Crystal & Space group & System & Theory & Remark & Result & experiment \\
\hline
Na₂CoF₂Cl₂ & C2/m & S-on-Cl substitution (SCl), 1 of 8 replaced & r2SCAN & - & computed gap between the highest occupied and lowest unoccupied levels 0.000 eV & - \\
Tl₂HSBr(100) & P2₁/m & d_slab = 6.0 Å & LDA & - & ionization energy 5.15 eV & - \\
ZrW₂O₈ & P3̄m1 & isolated sheet, layer count 1 & rVV10 & - & E_form -2.55 eV per atom & - \\
Ti₃In & Fm3̄m & neutral antisite Ti on the In sublattice (TiIn), 32-atom host supercell & r²SCAN+D3(BJ) & doubtful: the run may have ended in a false, metastable or unconverged electronic or spin state & average DOS within approximately ±0.4 eV of the Fermi level 0.959 states/eV per atom; spin polarization near E_F -17.48 %; net magnetic moment of the simulation cell (spin only) 26.9 μB; highest spin moment of any atom 1.659 μB & - \\
La3CSb & Pm-3m & Y substituting for La, 1 in 24 & HISS & - & average DOS within approximately ±0.4 eV of the Fermi level 0.548 states/eV per atom & - \\
La₂Pt₃NiSi₄ & C222 & As-on-Si substitution (AsSi) (site 2 of 3), 1 of 12 replaced & PET-OMAD-S (machine-learned potential) & - & substitution energy 0.56 eV & - \\
CrPd₃Au & C2/c & - & PBEsol+DMFT & not the ground state & largest long-lived d-shell local moment in the paramagnetic state 4.257 μB; largest instantaneous d-electron local moment 4.355 μB & - \\
fluorite CaF₂ & - & - & vdW-DF3-opt1 & - & computed max. energy gap near E_F 7.271 eV; computed gap between the highest occupied and lowest unoccupied levels 7.271 eV & band gap = 12.1 eV (bulk) \\